clean Mo(110) versus hydroxylated monoclinic ZrO₂(1̄11) with bridging OH at 4.5 per nm², initial uptake of MoCl5 after the inhibitor 3-hexyne (100 Pa; a full layer wherever it stays), gas-phase precursor at a pressure of 10 Pa by transition-state theory on optB88-vdW//r2SCAN+rVV10 (no better than guessing on published processes) (remark: r2SCAN+rVV10 missed its lab check on sticking probabilities; first steps on ideal surfaces, not a film's selectivity; this approach missed its lab check on selectivity; uptake on Mo(110) is rough; uptake on ZrO2 is rough) → log10 of the ratio of the uptake rate on Mo(110) to that on ZrO₂ at 250 °C -0.8